AlRh2Y2 (space group C2/c); r2SCAN; average Bader volume of Y: 16.0 Å^3; average Bader volume of Rh: 27.9 Å^3; average Bader volume of Al: 13.0 Å^3